Calculated properties

At the r2SCAN+rVV10 level, a top In atom (originally bonded to 5 O) carrying 3 Cl and 2 CO (the surface has 3 H on its O atoms) on bare bixbyite In2O3(111) (1.78 nm² cell) (remark: a state may be metastable) shows an atoms-in-molecules (AIM) Bader charge of In of 1.78 e, a total ligand charge by Bader partitioning of -1.90 e, a displacement of the In atom away from the surface of 2.75 Å, a minimum In-surface bond length of 2.01 Å and a no. of In-surface bonds left of 1.